ZrO2 in the tetragonal P42/nmc structure with Fe replacing 18.8% of the cations, charge-balanced by vacancies on 4.69% of the O sites, 0 GPa, Zr26Fe6O61 quasirandom supercell, single configuration by r2SCAN+rVV10 (remark: the tetragonal cell is distorted, and is tetragonal only on average) -> mean Born dynamical charge of Fe 3.56 e, mean Born dynamical charge of Zr 5.40 e, mean Born dynamical charge of O -2.65 e
tetragonal (P42/nmc) Hf0.5Zr0.5O2 with Fe on 6.25% of the cation sites and compensating vacancies on 1.56% of the O sites, stress-free, one quasi-random Hf15Zr15Fe2O63 cell by r2SCAN+rVV10 (remark: the cell is held, and may deform if free) -> mean Born dynamical charge of Fe 3.45 e, mean Born dynamical charge of Hf 5.29 e, mean Born dynamical charge of Zr 5.38 e, mean Born dynamical charge of O -2.65 e
Pca2₁ Hf0.5Zr0.5O2 with 12.5% Fe on cation sites, compensated by vacancies on 3.12% of O sites, 0 GPa, Hf14Zr14Fe4O62 quasirandom supercell, single configuration by r2SCAN+rVV10 -> mean Born dynamical charge of Fe 3.65 e, mean Born dynamical charge of Hf 5.24 e, mean Born dynamical charge of Zr 5.32 e, mean Born dynamical charge of O -2.62 e